Calculated properties

Compound	Space group	Functional	Remark	Formation energy [eV/atom]
CaYZn	I4mm, #107	r2SCAN	-	-0.19
MgScGa6	P4/mmm, #123	PBEsol	-	-0.29
CoNiCu	P3m1	HSE06	-	0.02
BaLaN4	C2	SCAN+rVV10	doubtful: it includes the strain energy of another functional's geometry	-0.94